monoclinic Cu3PSe3S (space group Cm)
functional: an optimally tuned hybrid (PBE-based, with a spin-orbit correction)
offset of the lowest direct gap above the band gap, calculated with the optimally tuned hybrid: 0.11 eV

trigonal LuAu3O6 (space group P-3m1)
functional: r2SCAN
ρ_calc: 9.99 g/cm³
energy relative to the most stable decomposition products: 44 meV per atom
energy of cohesion: 4.21 eV atom⁻¹